KMnHO [Pca21] | r²SCAN+rVV10 | maximum altermagnetic spin splitting 0.11 eV | mean altermagnetic spin-splitting energy ⟨ΔE⟩ 0.022 eV | energy by which the lowest altermagnetic ordering is favored over its best non-AM competitor -0.1 meV per magnetic atom
orthorhombic BrClCo [I212121] | r²SCAN+U | maximum altermagnetic spin splitting 0.34 eV | mean altermagnetic spin-splitting energy ⟨ΔE⟩ 0.061 eV | energy by which the lowest altermagnetic ordering is favored over its best non-AM competitor 5.4 meV per magnetic atom
schafarzikite-type NiO4Sb2 | r²SCAN+U | maximum altermagnetic spin splitting 0.23 eV | mean altermagnetic spin-splitting energy ⟨ΔE⟩ 0.031 eV | energy by which the lowest altermagnetic ordering is favored over its best non-AM competitor 2.9 meV per magnetic atom
MgMnS2 [C2/c] | r2SCAN | maximum altermagnetic spin splitting 0.53 eV | mean altermagnetic spin-splitting energy ⟨ΔE⟩ 0.061 eV | energy by which the lowest altermagnetic ordering is favored over its best non-AM competitor 14.6 meV per magnetic atom
tetragonal F6FeMn2 [P42/mnm] | r²SCAN+U | maximum altermagnetic spin splitting 0.26 eV | mean altermagnetic spin-splitting energy ⟨ΔE⟩ 0.056 eV | energy by which the lowest altermagnetic ordering is favored over its best non-AM competitor 6.3 meV per magnetic atom
orthorhombic F4Fe [Fdd2] | r²SCAN+U | maximum altermagnetic spin splitting 0.33 eV | mean altermagnetic spin-splitting energy ⟨ΔE⟩ 0.045 eV | energy by which the lowest altermagnetic ordering is favored over its best non-AM competitor 4.2 meV per magnetic atom
orthorhombic AgBMn2S4 [Pmn21] | r2SCAN | maximum altermagnetic spin splitting 0.17 eV | mean altermagnetic spin-splitting energy ⟨ΔE⟩ 0.020 eV | energy by which the lowest altermagnetic ordering is favored over its best non-AM competitor 0.0 meV per magnetic atom
tetragonal GeMg2Ni4O8 [I4/mmm] | r²SCAN+U | maximum altermagnetic spin splitting 0.38 eV | mean altermagnetic spin-splitting energy ⟨ΔE⟩ 0.062 eV | energy by which the lowest altermagnetic ordering is favored over its best non-AM competitor 29.1 meV per magnetic atom
monoclinic FeNiO5V [C2/c] | r²SCAN+U | maximum altermagnetic spin splitting 0.35 eV | mean altermagnetic spin-splitting energy ⟨ΔE⟩ 0.076 eV | energy by which the lowest altermagnetic ordering is favored over its best non-AM competitor 23.7 meV per magnetic atom
CuFeCl4 [P-42c] | r²SCAN+U | maximum altermagnetic spin splitting 0.17 eV | mean altermagnetic spin-splitting energy ⟨ΔE⟩ 0.033 eV | energy by which the lowest altermagnetic ordering is favored over its best non-AM competitor 0.2 meV per magnetic atom
orthorhombic Cu2O5Y2 [Pna21] | r2SCAN | maximum altermagnetic spin splitting 0.03 eV | mean altermagnetic spin-splitting energy ⟨ΔE⟩ 0.003 eV | energy by which the lowest altermagnetic ordering is favored over its best non-AM competitor 0.4 meV per magnetic atom
tetragonal Br6K2Mo [P4/mnc] | r²SCAN+rVV10 | maximum altermagnetic spin splitting 0.04 eV | energy by which the lowest altermagnetic ordering is favored over its best non-AM competitor 2.3 meV per magnetic atom
CoFeVO5 [C2/c] | r2SCAN | maximum altermagnetic spin splitting 0.53 eV | mean altermagnetic spin-splitting energy ⟨ΔE⟩ 0.098 eV | energy by which the lowest altermagnetic ordering is favored over its best non-AM competitor 97.3 meV per magnetic atom
tetragonal CrNi2O5 [I41/amd] | r²SCAN+U | maximum altermagnetic spin splitting 0.30 eV | mean altermagnetic spin-splitting energy ⟨ΔE⟩ 0.067 eV | energy by which the lowest altermagnetic ordering is favored over its best non-AM competitor 23.0 meV per magnetic atom
orthorhombic Br2Cl4CrMn2 [Pnnm] | r²SCAN+U+rVV10 | maximum altermagnetic spin splitting 0.36 eV | mean altermagnetic spin-splitting energy ⟨ΔE⟩ 0.139 eV | energy by which the lowest altermagnetic ordering is favored over its best non-AM competitor 5.8 meV per magnetic atom
RbFeF4 [C2/c] | r²SCAN+U | maximum altermagnetic spin splitting 0.03 eV | mean altermagnetic spin-splitting energy ⟨ΔE⟩ 0.008 eV | energy by which the lowest altermagnetic ordering is favored over its best non-AM competitor 0.8 meV per magnetic atom
tetragonal F5NaV2 [I4mm] | r²SCAN+U | maximum altermagnetic spin splitting 0.62 eV | mean altermagnetic spin-splitting energy ⟨ΔE⟩ 0.153 eV | energy by which the lowest altermagnetic ordering is favored over its best non-AM competitor 0.0 meV per magnetic atom
tetragonal CoF6Mn2 [P42/mnm] | r²SCAN+U | maximum altermagnetic spin splitting 0.23 eV | mean altermagnetic spin-splitting energy ⟨ΔE⟩ 0.048 eV | energy by which the lowest altermagnetic ordering is favored over its best non-AM competitor 4.8 meV per magnetic atom
monoclinic CaCr2NaO6 [Pc] | r²SCAN+U | maximum altermagnetic spin splitting 0.07 eV | mean altermagnetic spin-splitting energy ⟨ΔE⟩ 0.008 eV | energy by which the lowest altermagnetic ordering is favored over its best non-AM competitor -0.3 meV per magnetic atom
rhombohedral FeF3 [R-3c] | r²SCAN+U | maximum altermagnetic spin splitting 0.14 eV | energy by which the lowest altermagnetic ordering is favored over its best non-AM competitor 41.3 meV per magnetic atom
orthorhombic Br2Mn [Pbcn] | r²SCAN+U+rVV10 | maximum altermagnetic spin splitting 0.25 eV | mean altermagnetic spin-splitting energy ⟨ΔE⟩ 0.044 eV | energy by which the lowest altermagnetic ordering is favored over its best non-AM competitor 8.2 meV per magnetic atom
tetragonal Br4CuFe [P-42c] | r²SCAN+rVV10 | maximum altermagnetic spin splitting 0.31 eV | mean altermagnetic spin-splitting energy ⟨ΔE⟩ 0.032 eV | energy by which the lowest altermagnetic ordering is favored over its best non-AM competitor 2.5 meV per magnetic atom
orthorhombic Cl5FV2 [Fdd2] | r2SCAN | maximum altermagnetic spin splitting 0.09 eV | mean altermagnetic spin-splitting energy ⟨ΔE⟩ 0.021 eV | energy by which the lowest altermagnetic ordering is favored over its best non-AM competitor 4.2 meV per magnetic atom
α-Fe2O3 [R-3c] | r²SCAN+U | maximum altermagnetic spin splitting 0.42 eV | mean altermagnetic spin-splitting energy ⟨ΔE⟩ 0.070 eV | energy by which the lowest altermagnetic ordering is favored over its best non-AM competitor 82.9 meV per magnetic atom
monoclinic FeH2LuO4 [Cc] | r²SCAN+U | maximum altermagnetic spin splitting 0.26 eV | mean altermagnetic spin-splitting energy ⟨ΔE⟩ 0.041 eV | energy by which the lowest altermagnetic ordering is favored over its best non-AM competitor 4.7 meV per magnetic atom
orthorhombic CoF3 [C2221] | r²SCAN+U | maximum altermagnetic spin splitting 0.21 eV | mean altermagnetic spin-splitting energy ⟨ΔE⟩ 0.039 eV | energy by which the lowest altermagnetic ordering is favored over its best non-AM competitor 31.5 meV per magnetic atom
CaMoO3 [P21/c] | r²SCAN+U | maximum altermagnetic spin splitting 0.36 eV | mean altermagnetic spin-splitting energy ⟨ΔE⟩ 0.069 eV | energy by which the lowest altermagnetic ordering is favored over its best non-AM competitor 8.9 meV per magnetic atom
CeMoO3 [R3c] | r²SCAN+U | maximum altermagnetic spin splitting 0.11 eV | energy by which the lowest altermagnetic ordering is favored over its best non-AM competitor 3.2 meV per magnetic atom
monoclinic CuMnS2Tl [Cc] | r2SCAN | maximum altermagnetic spin splitting 0.41 eV | mean altermagnetic spin-splitting energy ⟨ΔE⟩ 0.064 eV
orthorhombic ClCr2F5 [Pmn21] | r²SCAN+U | maximum altermagnetic spin splitting 0.10 eV | mean altermagnetic spin-splitting energy ⟨ΔE⟩ 0.021 eV | energy by which the lowest altermagnetic ordering is favored over its best non-AM competitor 9.0 meV per magnetic atom
monoclinic AsFe2O5 [C2/c] | r²SCAN+U | maximum altermagnetic spin splitting 0.42 eV | mean altermagnetic spin-splitting energy ⟨ΔE⟩ 0.088 eV
tetragonal BrMn2N [I-42d] | r2SCAN | maximum altermagnetic spin splitting 0.41 eV | mean altermagnetic spin-splitting energy ⟨ΔE⟩ 0.107 eV | energy by which the lowest altermagnetic ordering is favored over its best non-AM competitor 3.7 meV per magnetic atom